Simulation summary

We ran r2SCAN on Mo₃Rh₃Pt₂ (Pmmm) and found that its interband ε2 averaged over 800–2500 nm is 87.

When CsKNaF₃ (P2₁/m) is calculated with r2SCAN, the E(VB) − E(VB−1) is 0.00 eV.